DFT results

- 3C-SiC (space group F-43m) doped with 1.5×10²¹ cm⁻³ V occupying 3.12% of the Si sites, periodically repeated neutral impurity with -42m point symmetry, at the pure host's r2SCAN lattice constants, SOC not included: DFT-r2SCAN (remark: not checked against measurements; another form is close in energy, and other methods may prefer it) dopant scattering potential for electrons (rms matrix element times cell volume, between states 1.44 Å⁻¹ apart and 0.00 eV from the band edge) 4 eV Å³
- Ge-doped ZnO (P63mc, 2.08% of Zn sites substituted, 8.8×10²⁰ cm⁻³), periodically repeated neutral impurity with 3m point symmetry, at the pure host's r2SCAN lattice constants, SOC not included: LAK on r2SCAN geometries (remark: not checked against measurements) dopant scattering potential for electrons (rms matrix element times cell volume, between states 0.60 Å⁻¹ apart and 1.05 eV from the band edge) 110 eV Å³
- As-substituted SnO<sub>2</sub> (P42/mnm, 2.08% of the Sn sublattice, dopant concentration 5.7×10²⁰ cm⁻³), neutral dopants arranged periodically, fixed undoped r2SCAN cell, without spin-orbit interaction: DFT-r2SCAN (remark: not checked against measurements) dopant scattering potential for electrons (rms matrix element times cell volume, between states 0.57 Å⁻¹ apart and 1.07 eV from the band edge) 220 eV Å³
- anatase TiO<sub>2</sub> (I41/amd) doped with Sb on 6.25% of the Ti sites (1.8×10²¹ cm⁻³), neutral dopants arranged periodically, fixed undoped r2SCAN cell, without spin-orbit interaction: DFT-r2SCAN (remark: not checked against measurements) dopant scattering potential for electrons (rms matrix element times cell volume, between states 0.66 Å⁻¹ apart and 0.12 eV from the band edge) 39 eV Å³